Computed values

With PBE0-D3(BJ)//ωB97X-D3(BJ), we obtain for the gas-phase dissociative ionization e⁻ + Ni(CO)(PMe3) → Ni(PMe3) + CO⁺ + 2 e⁻ (remark: not checked against measurements; a ground state's spin is unsure) a thermochemical threshold at 0 K of 16.28 eV. Calculations on the gas-phase dissociative ionization e⁻ + GeF4(OMe2) → GeF4⁺ + Me2O + 2 e⁻ with PBE0-D3(BJ)//ωB97X-D3(BJ) (remark: not checked against measurements) yield a thermochemical threshold at 0 K of 14.92 eV. With B2GP-PLYP-D3(BJ)//ωB97X-D3(BJ), we obtain for the gas-phase dissociative electron attachment e⁻ + ReO2F → ReOF + O⁻ (remark: not checked against measurements) a thermochemical threshold at 0 K of 5.78 eV. Calculations on the gas-phase dissociative ionization e⁻ + FeCpH(CO) → FeCp(CO)⁺ + H + 2 e⁻ with B2GP-PLYP-D3(BJ)//ωB97X-D3(BJ) (remark: not checked against measurements; a ground state's spin is unsure) yield a thermochemical threshold at 0 K of 9.46 eV. With ωB97M-V//ωB97X-D3(BJ), we obtain for the gas-phase dissociative electron attachment e⁻ + InHF → InH + F⁻ (remark: not checked against measurements) a thermochemical threshold at 0 K of 0.25 eV. With B2GP-PLYP-D3(BJ)//ωB97X-D3(BJ), we obtain for the electron-induced fragmentation of a free Ir(OAc) molecule into a singly charged iridium cation, neutral OAc and 2 outgoing electrons (remark: not checked against measurements; a ground state's spin is unsure) a thermochemical threshold at 0 K of 11.87 eV. Calculations on the Cl⁻ + LuO⁺ ion-pair channel of gas-phase LuOCl under electron impact with PBE0-D3(BJ)//ωB97X-D3(BJ) (remark: not checked against measurements) yield a thermochemical threshold at 0 K of 7.72 eV. Calculations on the AlI + O⁻ channel of DEA to gaseous AlOI with PBE0-D3(BJ)//ωB97X-D3(BJ) (remark: not checked against measurements) yield a thermochemical threshold at 0 K of 2.89 eV. Calculations on dissociative ionization of gas-phase RuCl2(NH2) by electron impact to give RuCl(NH2)⁺ + Cl + 2e⁻ with ωB97M-V//ωB97X-D3(BJ) (remark: not checked against measurements) yield a thermochemical threshold at 0 K of 11.60 eV. Calculations on the gas-phase ion-pair formation e⁻ + Si(OMe)3(OiPr) → Si(OMe)3⁻ + OiPr⁺ (rearranged) + e⁻ with B2GP-PLYP-D3(BJ)//ωB97X-D3(BJ) (remark: not checked against measurements) yield a thermochemical threshold at 0 K of 9.72 eV. Calculations on dissociative ionization of gas-phase GeHCl2 by electron impact to give GeHCl⁺ + Cl + 2e⁻ with r²SCAN-D4//ωB97X-D3(BJ) (remark: not checked against measurements) yield a thermochemical threshold at 0 K of 12.05 eV. With B2GP-PLYP-D3(BJ)//ωB97X-D3(BJ), we obtain for the gas-phase dissociative ionization e⁻ + SiI(OMe)2 → SiI(OMe)⁺ + OCH3 + 2 e⁻ (remark: not checked against measurements) a thermochemical threshold at 0 K of 11.55 eV.